crystal & system & method & remark & top harmonic frequency among the H vibrations [cm-1] & Bader atomic charge of H [e] \\
\hline
O vacancy occupied by a single H atom in amorphous In-W-Zn-O (In:W:Zn = 3:1:2) & +1 charge state, H–In bond lengths 1.79 Å and 2.16 Å, shortest H···O distance 2.71 Å & r2SCAN meta-GGA & a learned potential made the glass; this method's wavenumbers just missed their lab check & 1550 & -0.42 \\
one H sitting in an O vacancy of amorphous In-Mg oxide having In:Mg = 5:1 & charge +1, with H bonded to In at 1.79 Å, In at 2.29 Å, In at 2.33 Å, Mg at 2.34 Å, and 2.44 Å from the nearest O & r2SCAN meta-GGA & a learned potential made the glass; this method's wavenumbers just missed their lab check & 1643 & -0.50 \\
one H sitting in an O vacancy of amorphous In-Ti oxide having In:Ti = 5:1 & q = +1, d(H–In) = 1.93, 2.24, 2.25 Å, shortest d(H–O) = 2.69 Å & r2SCAN meta-GGA & a learned potential made the glass; this method's wavenumbers just missed their lab check & 1211 & -0.48 \\